Calculated properties

formula	case	functional	remark	net Rh gain per ALD cycle at a substrate temperature of 100 °C [atoms/nm²]
thermal ALD of Rh on Rh(211) using CpRh(COD) and O3	doses: 10 Pa for 2 s then 100 Pa for 10 s, with 5 s purges, cod: 1,5-cyclooctadiene	a mean-field microkinetic model on optB88-vdW//rev-vdW-DF2 (worse than guessing on published processes)	this model missed its lab check; depends on steps whose barriers are unknown; every site acts as a step edge in the model; the precursor already loosens a ligand as it lands; the model has no sink for the precursor's carbon, so any that stays limits growth; crowding rests on a rough rule; saturation is unsure, as dense layers rebuild the surface; no growth of Rh, with solid RhO2 favoured; that may be false, as this functional puts deposition too far uphill	0.00